Calculated properties

TiNi5As [P4/mmm, #123]; DFT-r2SCAN; volume per atom: 12.3 A^3/atom
CrOs3 [Pmmn, #59]; DFT-r2SCAN; Debye temperature from elastic constants: 475.6 K
ScPd2Ga4 [R-3m, #166]; DFT-HSE06; DOS near E_F (about ±0.2 eV): 0.270 states/eV per atom
CoPtNi3Al3 [Amm2, #38]; DFT-PBEsol; DOS near E_F (about ±0.2 eV): 0.634 states/eV per atom
SrFe2O4 [Imma, #74]; DFT-PBEsol; ΔE_f: -1.58 eV per atom
L12 Ni3In, under +3.6% shear between [110] and [001]; HISS (remark: doubtful); total energy per atom referenced to zero strain: -198.9 meV atom⁻¹; shear stress: 3.352 GPa
TlVF6 [R-3, #148]; DFT-PBEsol (remark: doubtful); ΔE_f: -2.56 eV per atom
Lu2NiIrAl4 [Amm2, #38], +3% (010) biaxial strain; MACE-MPA-0 (machine-learned potential); total energy per atom referenced to zero strain: 11.77 meV atom⁻¹; average in-plane stress (σ_xx + σ_yy)/2 (tensile > 0): 3.345 GPa
SrNbS3 [Pm-3m, #221]; DFT-r2SCAN; volume per atom: 22.6 A^3/atom
Hf2VW3 [P4/mmm]; rev-vdW-DF2; DOS near E_F (about ±0.2 eV): 1.314 states/eV per atom
CsYS2 [P63/mmc, #194]; DFT-HSE06; volume per atom: 29.0 A^3/atom
RbAsH4 [C2, #5]; DFT (LDA); calculated energy gap: 1.37 eV
Co6Ag [C2/m, #12]; SOGGA11 (remark: doubtful: it includes the strain energy of another functional's geometry); ΔE_f: 0.18 eV per atom
La2BiTe [Cmme]; DFT-r2SCAN; volume per atom: 35.6 A^3/atom
B2PN [Amm2, #38]; r²SCAN+rVV10; calculated energy gap: 0.59 eV
Mo2V2C3 [R3m], at 16 GPa; DFT-PBEsol; calculated energy gap: 0.00 eV